Calculated properties

## CH2NH(ads) on CoSi2(110) with Co/Si termination
rev-vdW-DF2 results
remark: this method missed its lab check on binding energies
free energy of adsorption with harmonic vibrational contributions at 200 °C and 10 Pa: -0.63 eV
free energy of adsorption with harmonic vibrational contributions at 300 °C and 10 Pa: -0.37 eV
free energy of adsorption with harmonic vibrational contributions at 400 °C and 10 Pa: -0.11 eV

## CH3C(CH2)CH3 adsorbed on Ir(111)
optB88-vdW//rev-vdW-DF2 results
remark: the same calculation in rev-vdW-DF2 missed its lab check on binding energies
free energy of adsorption with harmonic vibrational contributions at 200 °C and 10 Pa: 0.05 eV
free energy of adsorption with harmonic vibrational contributions at 300 °C and 10 Pa: 0.32 eV
free energy of adsorption with harmonic vibrational contributions at 400 °C and 10 Pa: 0.60 eV

## HF surface species on a NiSi2(111) slab with silicon termination
RPBE//rev-vdW-DF2 results
remark: the same calculation in rev-vdW-DF2 missed its lab check on binding energies
free energy of adsorption with harmonic vibrational contributions at 200 °C and 10 Pa: 0.85 eV
free energy of adsorption with harmonic vibrational contributions at 300 °C and 10 Pa: 1.04 eV
free energy of adsorption with harmonic vibrational contributions at 400 °C and 10 Pa: 1.22 eV

## PhMe adsorbed on Mo(110)
optB88-vdW//rev-vdW-DF2 results
remark: the same calculation in rev-vdW-DF2 missed its lab check on binding energies
free energy of adsorption with harmonic vibrational contributions at 200 °C and 10 Pa: -1.04 eV
free energy of adsorption with harmonic vibrational contributions at 300 °C and 10 Pa: -0.74 eV
free energy of adsorption with harmonic vibrational contributions at 400 °C and 10 Pa: -0.45 eV

## SiH3I* on Si-terminated C54-TiSi2(111)
optB88-vdW//rev-vdW-DF2 results
remark: the same calculation in rev-vdW-DF2 missed its lab check on binding energies; a pose with a barely broken bond is lower; some starts fell apart, so it may be short-lived
free energy of adsorption with harmonic vibrational contributions at 200 °C and 10 Pa: 0.69 eV
free energy of adsorption with harmonic vibrational contributions at 300 °C and 10 Pa: 0.92 eV
free energy of adsorption with harmonic vibrational contributions at 400 °C and 10 Pa: 1.14 eV

## AlHF2 on the (111) surface of rhodium
r2SCAN+rVV10//rev-vdW-DF2 results
remark: the same calculation in rev-vdW-DF2 missed its lab check on binding energies; a bond is so stretched that an adsorbate may be little more than its pieces; the slab's lower magnetic state isn't used
free energy of adsorption with harmonic vibrational contributions at 200 °C and 10 Pa: -1.61 eV
free energy of adsorption with harmonic vibrational contributions at 300 °C and 10 Pa: -1.37 eV
free energy of adsorption with harmonic vibrational contributions at 400 °C and 10 Pa: -1.13 eV

## SiCl2I2 bound to the silicon-terminated (10-11) face of hexagonal-phase MoSi2
optB88-vdW//rev-vdW-DF2 results
remark: the same calculation in rev-vdW-DF2 missed its lab check on binding energies
free energy of adsorption with harmonic vibrational contributions at 200 °C and 10 Pa: 0.58 eV
free energy of adsorption with harmonic vibrational contributions at 300 °C and 10 Pa: 0.84 eV
free energy of adsorption with harmonic vibrational contributions at 400 °C and 10 Pa: 1.11 eV

## HI on the (0001) surface of ruthenium
optB88-vdW//rev-vdW-DF2 results
remark: the same calculation in rev-vdW-DF2 missed its lab check on binding energies; some starts fell apart, so it may be short-lived
free energy of adsorption with harmonic vibrational contributions at 200 °C and 10 Pa: 0.28 eV
free energy of adsorption with harmonic vibrational contributions at 300 °C and 10 Pa: 0.49 eV
free energy of adsorption with harmonic vibrational contributions at 400 °C and 10 Pa: 0.70 eV

## CH3NH2 adsorbed on Al-terminated Al3Ta(110)
rev-vdW-DF2 results
remark: this method missed its lab check on binding energies
free energy of adsorption with harmonic vibrational contributions at 200 °C and 10 Pa: 0.15 eV
free energy of adsorption with harmonic vibrational contributions at 300 °C and 10 Pa: 0.40 eV
free energy of adsorption with harmonic vibrational contributions at 400 °C and 10 Pa: 0.63 eV

## AlClF2(ads) on RhAl(110) with Al/Rh termination
r2SCAN+rVV10//rev-vdW-DF2 results
remark: the same calculation in rev-vdW-DF2 missed its lab check on binding energies; some starts fell apart, so it may be short-lived
free energy of adsorption with harmonic vibrational contributions at 200 °C and 10 Pa: -0.99 eV
free energy of adsorption with harmonic vibrational contributions at 300 °C and 10 Pa: -0.73 eV
free energy of adsorption with harmonic vibrational contributions at 400 °C and 10 Pa: -0.47 eV

## SiCl3N(C(CH3)(NCH3))(CH3) on the NiSi(111) surface terminated by both Ni and Si
rev-vdW-DF2 results
remark: this method missed its lab check on binding energies; a lower, chelated state may have been missed
free energy of adsorption with harmonic vibrational contributions at 200 °C and 10 Pa: 0.39 eV
free energy of adsorption with harmonic vibrational contributions at 300 °C and 10 Pa: 0.72 eV
free energy of adsorption with harmonic vibrational contributions at 400 °C and 10 Pa: 1.05 eV

## CH3 surface species on a RuAl(100) slab with aluminum termination
r2SCAN+rVV10//rev-vdW-DF2 results
remark: the same calculation in rev-vdW-DF2 missed its lab check on binding energies
free energy of adsorption with harmonic vibrational contributions at 200 °C and 10 Pa: -0.96 eV
free energy of adsorption with harmonic vibrational contributions at 300 °C and 10 Pa: -0.74 eV
free energy of adsorption with harmonic vibrational contributions at 400 °C and 10 Pa: -0.52 eV

## CH3C(CH2)CH3(ads) on CoAl(110) with Al/Co termination
rev-vdW-DF2 results
remark: this method missed its lab check on binding energies
free energy of adsorption with harmonic vibrational contributions at 200 °C and 10 Pa: 0.11 eV
free energy of adsorption with harmonic vibrational contributions at 300 °C and 10 Pa: 0.39 eV
free energy of adsorption with harmonic vibrational contributions at 400 °C and 10 Pa: 0.66 eV

## surface-bound CH3 on (210)-oriented HfSi (silicon termination, axial lengths b < c < a)
r2SCAN+rVV10//rev-vdW-DF2 results
remark: the same calculation in rev-vdW-DF2 missed its lab check on binding energies
free energy of adsorption with harmonic vibrational contributions at 200 °C and 10 Pa: -0.58 eV
free energy of adsorption with harmonic vibrational contributions at 300 °C and 10 Pa: -0.33 eV
free energy of adsorption with harmonic vibrational contributions at 400 °C and 10 Pa: -0.08 eV

## SiO surface species on a NbSi2(10-12) slab with silicon termination
rev-vdW-DF2 results
remark: this method missed its lab check on binding energies
free energy of adsorption with harmonic vibrational contributions at 200 °C and 10 Pa: -1.52 eV
free energy of adsorption with harmonic vibrational contributions at 300 °C and 10 Pa: -1.27 eV
free energy of adsorption with harmonic vibrational contributions at 400 °C and 10 Pa: -1.03 eV

## Cu(dmap)2 adsorbed on Cu(111), dmap: 1-dimethylamino-2-propoxide
optB88-vdW//rev-vdW-DF2 results
remark: the same calculation in rev-vdW-DF2 missed its lab check on binding energies
free energy of adsorption with harmonic vibrational contributions at 200 °C and 10 Pa: -1.12 eV
free energy of adsorption with harmonic vibrational contributions at 300 °C and 10 Pa: -0.83 eV
free energy of adsorption with harmonic vibrational contributions at 400 °C and 10 Pa: -0.54 eV